First-principles data

tetragonal CoPt5 in P4/mmm was studied in r2SCAN, where its bulk modulus equals 253 GPa.

Within r²SCAN + spin-orbit coupling, Th6Mn23-type Fe23Zr6 in Fm-3m is found to have an orbital moments (spins along a, Zr) of -0.015 μB.

monoclinic C4H9N in P21/c was studied in r²SCAN+rVV10, where its energy above hull equals 102 meV/atom, its cohesive energy equals 4.19 eV/atom and its density equals 1.14 g/cm³.

Within r2SCAN, orthorhombic PdSc2Se in Cmcm is found to have a reflectance (450 nm) of 34 %, a reflectance (550 nm) of 33 %, a reflectance (633 nm) of 42 % and a reflectance (650 nm) of 43 %.

Within r2SCAN, Ce2CoSi3 in P6/mmm is found to have a density of 5.99 g/cm³.

monoclinic C3Sc4V2Zn3 in C2/c was studied in r2SCAN, where its formation energy equals -0.5 eV per atom.

cubic Br12Cs3Pu4 in Im-3 was studied in r²SCAN+U, where its states at the Fermi level per eV per atom of its element (Pu 6d) equals 0.033, its states at the Fermi level per eV per atom of its element (Pu 5f) equals 3.00 and its states at the Fermi level per eV per atom of its element (Br 4p) equals 0.031.

Within r2SCAN, tetragonal thorium oxysulfide in P4/nmm is found to have a bulk modulus of 143 GPa. Measurements on it find a bulk modulus of 201 GPa.

trigonal AcAlIrO6 in P312 was studied in r2SCAN, where its hole mass (in the ab plane) equals 20 m_e and its hole mass (along c) equals 20 m_e.

Within r2SCAN, monoclinic BaHKO4Si in P21 is found to have a mean electron effective mass of 0.49 electron masses.

Within r2SCAN, rhombohedral BaCa2Mg9 in R-3m is found to have a bulk modulus of 31 GPa.

Within r2SCAN, cubic ordered Mg0.5Cd0.5Ag in Fm-3m (remark: metallic, and in good metals electrons carry most of the heat) is found to have an electronic thermal conductivity by Wiedemann Franz at 300 K of 160 W/(m K), a bulk over shear modulus of 3.22, a longitudinal sound speed of 3.79 km/s, a transverse sound speed of 1.78 km/s, a mean sound speed of 2.00 km/s, a Debye temperature of 226 K and a minimum lattice thermal conductivity of 0.59 W/(m K).

Within r2SCAN, tetragonal In8MgSr2 in P4/mmm is found to have a width of hyperbolic range of 0.00 eV and a mean interband ε2 from 800 to 2500 nm of 59.

orthorhombic Ac2MgMnS5 in Cmc21 was studied in r2SCAN, where its mean electron effective mass equals 0.53 electron masses.

Within r2SCAN, Pd4In3Ga4 in Immm is found to have a resistivity times mean free path along worst axis of 14.5 ×10⁻¹⁶ Ω m².

monoclinic Si4Sr3Zn2 in C2/m was studied in r2SCAN, where its states at the Fermi level per eV per atom of its element (Sr 4d) equals 0.34, its states at the Fermi level per eV per atom of its element (Zn 3d) equals 0.005 and its states at the Fermi level per eV per atom of its element (Si 3p) equals 0.14.